According to r2SCAN+rVV10, a single Ir adatom at an A step (with a square microfacet) of Au(111) (remark: the adatom is metastable, as it's lower once it enters or rearranges the surface) has an adsorption energy difference between the foot of the step and the terrace (step minus terrace, negative if the step is favored) of -1.347 eV.
According to r2SCAN+rVV10, one Ne atom in amorphous Al2SiO5 (at one cell's bottleneck, in a ring of 4 Al, 2 Si and 6 O atoms, centred 1.86 Å from the nearest atom of the undisturbed glass, closest contact Ne to O 2.25 Å) (remark: not checked against measurements; a learned potential made the glass) has an ETS − E_gas for permeation (TS: highest point of the easiest path through the glass, gas: free-gas reference state) of 1.61 eV, a migration barrier from the lowest-energy site to the highest saddle point on the most favorable path through the glass of 1.73 eV and a zero-point energy correction to the permeation barrier of 0.04 eV.
According to BEEF-vdW on rev-vdW-DF2 geometries, an ordered monolayer of the carboxylic acid C12H24O3 (R-COOH → RCOO* + ½ H2, R = 11-hydroxyundecyl) on pristine Ta(110) (5.21 molecules per nm², 2 per cell) (remark: not checked against measurements) has a Φ_bare of 5.01 eV.
At the PBEsol + harmonic transition-state theory on rescaled r2SCAN geometries and vibrations level, interstitial Ar diffusion in hexagonal Ti₅Si₃ in No. 193 (in the fastest direction, along [001]) (remark: not checked against measurements; one saddle of the network is mostly a move of host atoms, with an assumed prefactor) shows a log₁₀ D (D in m²/s) at 100 °C of -34.9, a log₁₀ D (D in m²/s) at 400 °C of -22.4, a log₁₀ D (D in m²/s) at 800 °C of -16.6, a diffusion Ea (local Arrhenius slope, 400 °C) of 2.08 eV and a common logarithm of the diffusion frequency factor D₀ in m²/s at 400 °C of -6.8.